Calculated properties

## B2NP (space group R3m), +1.6% uniaxial strain along [0001]
DFT (PBEsol) results
lowest optical phonon at the zone centre (negative if imaginary): 293.9 cm⁻¹